Calculated properties

Q: What does transition-state theory on r²SCAN+rVV10 give for the etch step CF4(g) → CF3 (on 1 O) + F (on 2 In) (CF4 breaking its C-F bond) on pristine bixbyite In2O3(111) (simulation box with 1.78 nm² in-plane area) (remark: not checked against measurements)?
A: The log10 of the rate of passage through the TS in s⁻¹ per free site from the gas-phase reactant at 1 Torr and 25 °C is -26.5, the log10 of the rate of passage through the TS in s⁻¹ per free site from the gas-phase reactant at 1 Torr and 250 °C is -14.1, the log10 of the rate of passage through the TS in s⁻¹ per free site from the gas-phase reactant at 1 Torr and 600 °C is -7.3, the log₁₀[k(25 °C)/s⁻¹] for reaction from the adsorbed complex is -21.6, the log₁₀[k(250 °C)/s⁻¹] for reaction from the adsorbed complex is -7.2 and the log₁₀[k(600 °C)/s⁻¹] for reaction from the adsorbed complex is 0.5.

Q: What does transition-state theory on HSE06-D3(BJ)//r²SCAN+rVV10 with a ωB97M-V cluster correction give for the reaction SiH2I2(g) → SiH2I* + I* (dissociative adsorption) at the two atoms of one dimer (bare Si and bare Si) on 2×1-reconstructed Si(001), otherwise Cl-terminated (slab model with a 2.36 nm² lateral cell) (remark: r2SCAN+rVV10 missed its lab check on barriers)?
A: The log rate (base 10, s⁻¹ per free site) with the gas at 1 Torr as the initial state, at 1000 °C is 3.9, the lg(k/s⁻¹), adsorbed state → TS, at 400 °C is 11.1, the lg(k/s⁻¹), adsorbed state → TS, at 600 °C is 11.4, the lg(k/s⁻¹), adsorbed state → TS, at 800 °C is 11.5 and the lg(k/s⁻¹), adsorbed state → TS, at 1000 °C is 11.6.

Q: What does transition-state theory on HSE06-D3(BJ)//r²SCAN+rVV10 give for the reaction SiH4(g) + H* → SiH3* + H2(g) (exchange with a surface group; the molecule's Si atom gives one of its own H atoms to the leaving group, and takes the surface's) at a surface Ge atom on Ge(110) surface with H termination (slab model with a 1.36 nm² lateral cell) (remark: not checked against measurements; a lower path may exist)?
A: The log rate (base 10, s⁻¹ per free site) with the gas at 1 Torr as the initial state, at 300 °C is -13.4, the log rate (base 10, s⁻¹ per free site) with the gas at 1 Torr as the initial state, at 400 °C is -10.6, the log rate (base 10, s⁻¹ per free site) with the gas at 1 Torr as the initial state, at 500 °C is -8.4 and the lg(k/s⁻¹), adsorbed state → TS, at 300 °C is -6.7.

Task: estimate the transition-state theory on HSE06-D3(BJ)//r²SCAN+rVV10 result for the etch step CF4(g) → CF3 (on 1 O) + F (on 1 Ga and 1 Zn) (CF4 breaking its C-F bond) on bare amorphous InGaZnO4 (1.16 nm² cell) (remark: not checked against measurements; one patch of a glass that a learned potential made).
Answer: log10 of the rate of passage through the TS in s⁻¹ per free site from the gas-phase reactant at 1 Torr and 25 °C -35.0, log10 of the rate of passage through the TS in s⁻¹ per free site from the gas-phase reactant at 1 Torr and 250 °C -19.0, log10 of the rate of passage through the TS in s⁻¹ per free site from the gas-phase reactant at 1 Torr and 600 °C -10.2, log₁₀[k(25 °C)/s⁻¹] for reaction from the adsorbed complex -28.9, log₁₀[k(250 °C)/s⁻¹] for reaction from the adsorbed complex -11.3 and log₁₀[k(600 °C)/s⁻¹] for reaction from the adsorbed complex -1.9

Task: estimate the transition-state theory on r²SCAN+rVV10 result for the reaction O-SiH(NMe2)2* + N2O → O-Si(NMe2)2(OH)* + N2 (oxidant's insertion; following O-H* + SiH(NMe2)3 → O-SiH(NMe2)2* + HNMe2; the grafted Si is bonded to one O of the surface) on α-cristobalite SiO2(101) surface with a single-silanol density of 4.9 nm⁻² (slab model with a 1.63 nm² lateral cell) (remark: not checked against measurements).
Answer: log rate (base 10, s⁻¹ per free site) with the gas at 1 Torr as the initial state, at 100 °C -19.4, log rate (base 10, s⁻¹ per free site) with the gas at 1 Torr as the initial state, at 200 °C -14.6, log rate (base 10, s⁻¹ per free site) with the gas at 1 Torr as the initial state, at 300 °C -11.4, log rate (base 10, s⁻¹ per free site) with the gas at 1 Torr as the initial state, at 400 °C -9.2, lg(k/s⁻¹), adsorbed state → TS, at 100 °C -14.1 and lg(k/s⁻¹), adsorbed state → TS, at 200 °C -8.4

Q: What does transition-state theory on RPBE//r²SCAN+rVV10 give for the reaction O-H* + MoO2Cl2 → O-MoO2Cl* + HCl (first ligand exchange) on hydroxylated monoclinic HfO2(001), with 7.6 bridging OH per nm² (1.06 nm² cell) (remark: r2SCAN+rVV10 missed its lab check on barriers; a lower path may exist)?
A: The log rate (base 10, s⁻¹ per free site) with the gas at 1 Torr as the initial state, at 400 °C is -7.7, the lg(k/s⁻¹), adsorbed state → TS, at 100 °C is -3.7, the lg(k/s⁻¹), adsorbed state → TS, at 200 °C is 0.1, the lg(k/s⁻¹), adsorbed state → TS, at 300 °C is 2.5 and the lg(k/s⁻¹), adsorbed state → TS, at 400 °C is 4.2.

Q: What does transition-state theory on HSE06-D3(BJ)//r²SCAN+rVV10 give for the reaction Si3H8(g) + H* → Si2H5* + SiH4(g) (exchange with a surface group; the molecule's Si atom gives one of its own H atoms to the leaving group, and takes the surface's) at a surface Ge atom next to Si on hydrogen-terminated Si(001)-2×1 surface (slab model with a 2.36 nm² lateral cell) (remark: not checked against measurements)?
A: The log rate (base 10, s⁻¹ per free site) with the gas at 1 Torr as the initial state, at 400 °C is -7.8, the log rate (base 10, s⁻¹ per free site) with the gas at 1 Torr as the initial state, at 600 °C is -5.6, the log rate (base 10, s⁻¹ per free site) with the gas at 1 Torr as the initial state, at 800 °C is -4.2, the log rate (base 10, s⁻¹ per free site) with the gas at 1 Torr as the initial state, at 1000 °C is -3.2, the lg(k/s⁻¹), adsorbed state → TS, at 400 °C is -0.4 and the lg(k/s⁻¹), adsorbed state → TS, at 600 °C is 2.7.

Q: What does transition-state theory on HSE06-D3(BJ)//r²SCAN+rVV10 with a ωB97M-V cluster correction give for the etch step (*N)2(*NH)Si(NH2) + FNO(g) → (*N)2(*NH)SiF + NH2(NO)(g) (FNO replacing NH2) on β-Si3N4(0001) with 6.0 NH2 and 6.0 NH per nm² (1.50 nm² cell) (remark: r2SCAN+rVV10 missed its lab check on barriers; a lower path may exist)?
A: The lg(r/s⁻¹) per free surface site at 25 °C, starting from the gas at a pressure of 1 Torr is -9.7, the lg(r/s⁻¹) per free surface site at 250 °C, starting from the gas at a pressure of 1 Torr is -5.4 and the lg(r/s⁻¹) per free surface site at 600 °C, starting from the gas at a pressure of 1 Torr is -2.9.

Task: estimate the transition-state theory on ωB97M-V//r²SCAN+rVV10 result for the reaction N2H4(g) + H* → N2H3* + H2(g) (exchange with a surface group; the molecule's H atom bonds to the surface group's H atom, and the rest of the molecule stays on the surface) at a surface Ga atom on otherwise clean GaN(10-10) (1.32 nm² cell) (remark: not checked against measurements; the barrier may be largely the molecule's release from another site).
Answer: log rate (base 10, s⁻¹ per free site) with the gas at 1 Torr as the initial state, at 700 °C 0.5, log rate (base 10, s⁻¹ per free site) with the gas at 1 Torr as the initial state, at 900 °C 0.7, log rate (base 10, s⁻¹ per free site) with the gas at 1 Torr as the initial state, at 1100 °C 0.8, lg(k/s⁻¹), adsorbed state → TS, at 700 °C 2.0, lg(k/s⁻¹), adsorbed state → TS, at 900 °C 4.0 and lg(k/s⁻¹), adsorbed state → TS, at 1100 °C 5.4

Task: estimate the transition-state theory on ωB97M-V//r²SCAN+rVV10 result for the reaction O-AlMe2* + H2O2 → O-AlMe(OMe)* + H2O (oxidant's insertion; following O-H* + AlMe3 → O-AlMe2* + CH4; the grafted Al is bonded to one O and one OH of the surface) on α-Al2O3(0001), hydroxylated, 15.3 bridging OH groups/nm² (slab model with a 1.37 nm² lateral cell) (remark: not checked against measurements).
Answer: log rate (base 10, s⁻¹ per free site) with the gas at 1 Torr as the initial state, at 100 °C -0.9, log rate (base 10, s⁻¹ per free site) with the gas at 1 Torr as the initial state, at 200 °C -0.5, log rate (base 10, s⁻¹ per free site) with the gas at 1 Torr as the initial state, at 300 °C -0.1, log rate (base 10, s⁻¹ per free site) with the gas at 1 Torr as the initial state, at 400 °C 0.1, lg(k/s⁻¹), adsorbed state → TS, at 100 °C 2.1 and lg(k/s⁻¹), adsorbed state → TS, at 200 °C 4.5

Q: What does transition-state theory on rev-vdW-DF2//r²SCAN+rVV10 give for the reaction Ga(CH3)3(g) + H* → Ga(CH3)2* + CH4(g) (exchange with a surface group; the molecule's C atom bonds to the surface group's H atom, and the rest of the molecule stays on the surface) at a surface N adatom on H-covered AlN(0001)-2×2 with N adatoms (1.00 nm² cell) (remark: not checked against measurements; a higher saddle may lie on the way)?
A: The log rate (base 10, s⁻¹ per free site) with the gas at 1 Torr as the initial state, at 1100 °C is -1.6, the log rate (base 10, s⁻¹ per free site) with the gas at 1 Torr as the initial state, at 1350 °C is -1.1, the log rate (base 10, s⁻¹ per free site) with the gas at 1 Torr as the initial state, at 1600 °C is -0.8, the lg(k/s⁻¹), adsorbed state → TS, at 1100 °C is 7.5, the lg(k/s⁻¹), adsorbed state → TS, at 1350 °C is 8.3 and the lg(k/s⁻¹), adsorbed state → TS, at 1600 °C is 8.9.

Q: What does transition-state theory on r²SCAN+rVV10 give for the reaction PH3(g) + CH3* → PH2* + CH4(g) (exchange with a surface group; the molecule's H atom bonds to the surface group's C atom, and the rest of the molecule stays on the surface) at a surface Ga atom on otherwise bare GaAs(110) (H adsorbed on a neighbouring As atom, 1.35 nm² slab cell) (remark: not checked against measurements)?
A: The log rate (base 10, s⁻¹ per free site) with the gas at 1 Torr as the initial state, at 400 °C is -0.6, the log rate (base 10, s⁻¹ per free site) with the gas at 1 Torr as the initial state, at 550 °C is -0.1, the log rate (base 10, s⁻¹ per free site) with the gas at 1 Torr as the initial state, at 700 °C is 0.3, the lg(k/s⁻¹), adsorbed state → TS, at 400 °C is 3.5, the lg(k/s⁻¹), adsorbed state → TS, at 550 °C is 5.0 and the lg(k/s⁻¹), adsorbed state → TS, at 700 °C is 6.1.

Task: estimate the transition-state theory on HSE06-D3(BJ)//r²SCAN+rVV10 result for the reaction SiH4(g) → SiH3* + H* (dissociative adsorption) at the two atoms of one dimer (bare Si and bare Si) on clean silicon (001) 2×1 surface with one tin atom just beneath the site (slab model with a 2.36 nm² lateral cell) (remark: r2SCAN+rVV10 missed its lab check on barriers).
Answer: log rate (base 10, s⁻¹ per free site) with the gas at 1 Torr as the initial state, at 400 °C 4.1, log rate (base 10, s⁻¹ per free site) with the gas at 1 Torr as the initial state, at 600 °C 3.8, log rate (base 10, s⁻¹ per free site) with the gas at 1 Torr as the initial state, at 800 °C 3.7, log rate (base 10, s⁻¹ per free site) with the gas at 1 Torr as the initial state, at 1000 °C 3.7, lg(k/s⁻¹), adsorbed state → TS, at 400 °C 10.3 and lg(k/s⁻¹), adsorbed state → TS, at 600 °C 10.7